According to PBEsol ΔSCF on HSE06 geometries, a Hf atom (bonded to 6 O at 2.06 to 2.33 Å and 1 Si at 2.86 Å; 2.0 Å from the defect's centre; 0.9 Å into the monoclinic HfO2 from the interface) at an O vacancy (charge -1; spin moment 1 μB; 0.6 Å into the amorphous SiO2 from the interface) in a stack of interface model of monoclinic HfO₂(001) on a-SiO₂ (remark: atoms' shifts narrowly missed their lab check; one small model of the interface; the mean of any spin-split line; the frozen core made Hf's shifts 21% too large in test molecules) has a Hf 4f CLS vs. the average BE in the defect-free m-HfO₂ interior of -1.00 eV. At the r2SCAN+rVV10 in VASP level, one iridium atom adsorbed on a 1T-phase HfS₂ monolayer (remark: this method missed its lab check on barriers; a lower route may have been missed) shows a lowest hopping diffusion barrier of 0.457 eV.